Calculated properties

magnesium oxide (MgO), H interstitial next to a Ti-for-Mg substitution (H$_{\mathrm{i}}$–Ti$_{\mathrm{Mg}}$), q = -1, C3v by RPBE at r²SCAN's lattice -> length of the defect's H-Ti bond 1.665 Å